Calculated properties

MS-PBEl predicts that Cs2Mn3Te4 in Ibam (remark: not the ground state) has a largest spin moment on one atom of 4.435 μB.
DFT-HSE06 gives Ba2Mg2AsPH2 in P31m, No. 157 a formation energy of -0.92 eV/atom.
DFT-PBEsol gives TiCu2Al in P63/mmc a bulk modulus of 144 GPa.
DFT (LDA) gives ZrSiGe in Pm, No. 6 (remark: doubtful: it includes the strain energy of another functional's geometry) an energy of mixing from ZrSi2 and ZrGe2 in the Cmcm structure of 15.85 meV/atom.
optPBE-vdW predicts that the Ca-Pd-In compound CaPdIn6 in P4/mmm, No. 123 has a density of states within about 0.4 eV of the Fermi level of 0.399 states/eV per atom.
DFT-HSE06 gives a (11-20)-oriented film of iridium rhodium zinc silicide (IrRhZn4Si2) (about 8 Å thick) a density of states within about 0.2 eV of the Fermi level of 0.201 states/eV per atom.
PBEsol+DMFT gives L10 NiFe in P4/mmm, No. 123 a largest lasting moment of a d shell in the paramagnet of 2.227 μB and a largest instantaneous moment of a d shell of 2.582 μB.
DFT-PBEsol gives a neutral calcium vacancy (VCa) (site 1 of 2) in Ca3AsP2 in P-62m, No. 189 (36-atom cell) a theoretical gap between filled and empty levels of 0.000 eV.
DFT-HSE06 gives the (001) face of scandium bismuth selenide (Sc5BiSe4) in Immm, No. 71 (9.7 Å film) (remark: doubtful: it includes the strain energy of another functional's geometry) a surface energy of 0.84 J/m2.
GW (G₀W₀@r2SCAN) predicts that a neutral magnesium-on-zinc antisite (MgZn) in ordered Mg0.5Zn0.5O in P-4m2, No. 115 (32-atom cell) has a theoretical widest gap near the Fermi level of 4.034 eV and a theoretical gap between filled and empty levels of 4.034 eV. When Mg0.5Zn0.5O (alloy) is measured, the band gap is 4.5 eV (film, metastable solid solution).
DFT-HSE06 gives the (010) face of rubidium carbide (RbC) in Pnma, No. 62 (9.4 Å film) an electron affinity of 0.67 eV.
DFT-HSE06 gives NaScGe2O6 pyroxene(001) (10.7 Å film) a surface energy of 1.17 J/m2.